Calculated properties

rev-vdW-DF2 on r2SCAN+rVV10 geometries gives one HF molecule in bond-switch-generated a-SiO$_2$ of normal density (at one cell's bottleneck, in a ring of 7 Si and 7 O atoms, centred 2.45 Å from the nearest atom of the undisturbed glass, closest contact H to O 1.62 Å) (remark: not checked against measurements; the glass is a bond-switching model) an activation energy for permeation, from the gas phase to the top of the easiest path through the glass of 0.05 eV and an activation energy for diffusion, from the most stable site to the top of the easiest path through the glass of 0.49 eV.